DFT results

[r2SCAN meta-GGA] interstitial Sr atom in amorphous hydrogenated silicon carbonitride, a-SiCN:H, containing 39 at.% H, q = +2, average of the lowest-energy sites of the cells (remark: the glass is a bond-switching model): electrons lost by Sr according to Bader charge analysis = 1.65 e, net spin moment = 0 Bohr magnetons
[rev-vdW-DF2] isolated Sr atom on substrate-free 1H-TaS2 single layer with a through-thickness S divacancy, one S atom missing from each face at the same lateral site, at its adsorption site: electrons lost by Sr according to Bader charge analysis = 1.47 e, Hirshfeld atomic spin moment, Sr = 0.04 Bohr magnetons, net spin moment = 0.96 Bohr magnetons, minimum Sr–S distance = 2.95 Å, minimum Sr–Ta distance = 3.36 Å